the gas-phase dissociative electron attachment e⁻ + SiCl2(NHtBu) → SiCl(NHtBu)⁻ + Cl
functional: B2GP-PLYP-D3(BJ)//ωB97X-D3(BJ)
remark: not checked against measurements
thermodynamic threshold energy at 0 K: 2.53 eV

(0001)-oriented β-Si3N4 with surface concentrations of 6.0 × 10¹⁴ NH2/cm² and 6.0 × 10¹⁴ NH/cm², surface N atom (bonded to H and Si, and to Hf of the adsorbate; accepting an H bond from N; 0.1 Å above the adsorbate-free surface's top heavy atom) beside the adsorbed product of the step N-H* + Hf(NEt2)4 → N-Hf(NEt2)3* + HNEt2, coverage 0.67 per nm²
functional: r²SCAN ΔSCF on r²SCAN+rVV10 geometries
remark: its lab check passed, but had no case like this; the product may have lower forms
BE(N 1s) relative to E_vac of the surface prior to adsorption (single-line experimental calibration): 400.37 eV
N 1s binding energy shift relative to the substrate peak: -0.05 eV
initial-state term of ΔE_B(N 1s) relative to the substrate line: -0.05 eV
screening component of the substrate-referenced nitrogen 1s binding-energy shift: 0.00 eV

perovskite LaLuO3, (001) film at +2% biaxial strain, space group P21/m
functional: LDA
remark: not checked against measurements; 4f levels left out
theoretical energy gap: 4.44 eV

TiN(100) (clean surface), tetrakis(dimethylamido)zirconium adsorbed on a full inhibitor layer of bis(dimethylamino)dimethylsilane (bound by SiMe2(NMe2)2 → SiC4H12N* + C2H6N*; 1.1 per nm²), less one molecule per cell,, 1.78 nm² cell, gas at 10 Pa
functional: transition-state theory on optB88-vdW//r²SCAN+rVV10
remark: not checked against measurements; its electronic state is in doubt; with estimated vibrations
log10 θ_eq of the intact molecule at 250 °C, neglecting reactions: 0.0

second intermediate in the aqueous cleavage of the Si-F bond of Si(OH)3-F by water (helped by H3PO4), 3 further explicit waters, etchant at 1 mol/L, associative path; at this point: adduct
functional: ωB97M-V/SMD//B3LYP-D4
Si–F(leaving group) Wiberg bond index: 0.51
charge of the central Si in Knizia's intrinsic atomic orbital scheme: 1.92 e
IAO charge q(F) of the leaving atom: -0.65 e

isolated Ir adatom on Ir(111) carrying one N atom per four surface atoms
functional: RPBE
remark: the same calculation in r2SCAN+rVV10 missed its lab check on metal adatoms; the added element's arrangement is assumed
adsorption energy relative to the free atom (negative = bound): -5.322 eV

bare (110)-oriented molybdenum surface, C atom (bonded to 2 O and C, and to Mo of the surface) of intact adsorbed CF3COOH, coverage 0.89 per nm²
functional: r²SCAN+rVV10
d_min(C–O): 1.41 Å
largest bond length d(C–O): 1.46 Å
bond length d(C-C): 1.52 Å
adsorbate–substrate bond distance d(C–Mo): 2.21 Å
z coordinate relative to the highest non-hydrogen atom of the slab without adsorbate: 1.9 Å

SrTiO3 perovskite, (111) film at +2% biaxial strain, space group Cc, pseudocubic axes a ≤ b ≤ c
functional: PBEsol on r²SCAN+rVV10 geometries
remark: this method missed its lab check; functionals give different space groups
a-axis high-frequency permittivity ε_∞: 5.88
relative permittivity at optical frequencies for E ∥ b: 5.98
c-axis electronic dielectric constant: 6.00

amorphous In-Ga-Zn oxide (In:Ga:Zn = 4:2:3), Zn atom (bonded to 4 O; to 5 O without the defect; 2.35 Å from the defect) at an O vacancy holding one H (charge +1; as H on metal; the missing O was bonded to 1 In, 1 Ga and 1 Zn; nearest metals Ga at 1.9 Å, Zn at 2.3 Å, In at 2.6 Å, Zn at 3.0 Å and In at 3.5 Å)
functional: HSE06 on r²SCAN geometries
remark: such values missed their lab check; a learned potential made the glass
zinc-67 quadrupolar coupling C_Q: 49.5 MHz

Sb–Te pair (neutral atoms, isolated), lowest electronic state found, relative to the separate atoms
functional: scalar-relativistic r²SCAN
remark: not checked against measurements
pair potential V(r) at r = 1.4 Å: 58.48 eV
pair potential V(r) at r = 1.5 Å: 39.23 eV
pair potential V(r) at r = 1.6 Å: 25.91 eV
pair potential V(r) at r = 1.8 Å: 9.984 eV
pair potential V(r) at r = 2 Å: 2.228 eV
pair potential V(r) at r = 2.2 Å: -1.266 eV

P21/c ZrO2 with 6.25% of the cations replaced by Dy, charge-balanced by O vacancies at 1.56% site concentration, stress-free, one quasi-random Zr30Dy2O63 cell
functional: r²SCAN+rVV10
remark: not checked against measurements
bulk modulus (Voigt–Reuss–Hill average): 179 GPa
shear modulus (Voigt–Reuss–Hill average): 87 GPa

non-crystalline SiO2 with 4.1 surface OH groups per square nanometer, bis(ethylcyclopentadienyl)ruthenium adsorbed on a full inhibitor layer of methanesulfonic acid (bound by MeSO3H + OH* → CH3SO3* + H2O; 3.4 per nm²), 1.45 nm² cell
functional: optB88-vdW//r²SCAN+rVV10
remark: not checked against measurements; one patch of a glass that a learned potential made; the slab has a lower form
molecular adsorption energy, E(surface + molecule) − E(surface) − E(molecule): -1.00 eV

magnesium oxide (MgO) [Fm-3m, No. 225], in shear on (111) along [-1-12], other stresses relaxed
functional: r2SCAN
remark: past the first instability in r2SCAN
τ_true(γ = 17.5%): 15.3 GPa
τ_true(γ = 21%): 16.5 GPa
τ_true(γ = 24.5%): 17.0 GPa
τ_true(γ = 28%): 17.1 GPa
τ_true(γ = 31.5%): 16.7 GPa
τ_true(γ = 35%): 16.0 GPa

an α-In2Se3-type monolayer of In2S3, at +2% biaxial strain, in a form with sixfold metals and the middle anion moved along a lattice vector, on the polar form's lattice
functional: r2SCAN
remark: not checked against measurements
total energy minus that of the polar structure: 74.84 meV per 5-atom cell

C–C bond cleavage in C2* to give 2 C* on Pt(111)
functional: harmonic transition-state theory on rev-vdW-DF2
remark: this method missed its lab check on barriers; no saddle, as the path falls straight to the products
base-10 logarithm of the forward reaction rate constant in s⁻¹ at 200 °C: 11.2
base-10 logarithm of the forward reaction rate constant in s⁻¹ at 300 °C: 11.4
base-10 logarithm of the forward reaction rate constant in s⁻¹ at 400 °C: 11.6
log10 of the reverse reaction rate per site in s⁻¹ at unit coverages and 300 °C: 1.3

Ge dangling bond backed by two Si and one Ge near the interface of SiO2 on relaxed Si0.25Ge0.75(001), 0.9 Å into the Si0.25Ge0.75 from interface 1
functional: HSE06
remark: one site in one model; one charge is only metastable; this method failed its lab check on Si and SiC
E_t − E_v (+1/0), Si0.25Ge0.75: -0.44 eV